We ran rev-vdW-DF2 on a 2D slab of ZnSnO3 (zinc tin trioxide) in R3m (3 layers) and found that its cleavage energy is 0.4 J/m2.
When a neutral Hf-on-Al antisite in Hf3PdNiAuAl3 in P3 (27-atom cell, from the pure elements) is calculated with r2SCAN, the formation energy is 1.6 eV.
We ran LDA on a Ti2PtNi2(100) slab in P4/mbm (10.1 Å film) (remark: doubtful: it includes the strain energy of another functional's geometry) and found that its surface energy is 2.9 J/m2.
When V_N× (site 2 of 2) in In6N2PAs3 in P1 (24-atom cell, from the pure elements) is calculated with PBEsol+D3(BJ) (remark: doubtful: it includes the strain energy of another functional's geometry), the formation energy is 0.9 eV.
When V_P× (site 3 of 5) in InAl5P5Sb in Cm (36-atom cell) is calculated with optPBE-vdW (remark: doubtful: the k-mesh, or the interpolation on it, may be too coarse), the net spin moment of the cell is 0.444 μB and the largest spin moment on one atom is 0.030 μB.
We ran r2SCAN on Zn substituting for B (next to 3 N) in B5N4As in Imm2 (10% Zn) and found that its lattice constant a is 2.730 Å, its lattice constant b is 14.07 Å, its lattice constant c is 3.992 Å, its mean distance from the doped site to its 3 nearest neighbours is 1.875 Å and its change in volume per atom is 5.910 %.
We ran optPBE-vdW on Nb_Al× (site 1 of 6) in Ta2NbNi3Al6 in Cm (36-atom cell, from the pure elements) and found that its formation energy is 0.1 eV.
When Pb_Si in YCuSi in P4/nmm (1 in 8) is calculated with LDA, the density of states within about 0.4 eV of the Fermi level is 0.382 states/eV per atom.
We ran HSE12s on TaSn3S2Se6 in P2/m and found that its theoretical band gap is 0.0 eV.
We ran r2SCAN on Cr_Ni (site 1 of 3) in Mg3Ni5O8 in R-3m (1 in 10) (remark: not the ground state) and found that its net spin moment of the cell is 20 μB and its largest spin moment on one atom is 2.616 μB.
We ran PBEsol on a PbClBr(001) slab in Pnma (13.7 Å film) and found that its electron affinity is 3.7 eV.
We ran MS2 on Ta_V in ScVO4 (scandium orthovanadate) in Cmcm (1 in 6) (remark: doubtful: it includes the strain energy of another functional's geometry) and found that its substitution energy is -1.0 eV.
When Nb4Ni in Fmmm is calculated with MACE-MPA-0 (machine-learned potential), the lowest optical phonon at the zone centre (negative if imaginary) is 65.02 cm⁻¹.
We ran PBEsol on a neutral Ge vacancy (10-fold site) in ZrNi3Ge2Si2 in Pm (32-atom cell) and found that its mean outward shift of the defect site's first shell of neighbours is -0.032 Å and its largest shift of a host atom is 0.853 Å.
We ran r2SCAN+D3(BJ)-ATM on Cu_Si in orthorhombic silicon(IV) selenide (1 in 12) and found that its net spin moment of the cell is 1 μB and its largest spin moment on one atom is 0.182 μB.
We ran optB88-vdW on Ti4C2O in C2/m and found that its density of states within about 0.2 eV of the Fermi level is 0.407 states/eV per atom.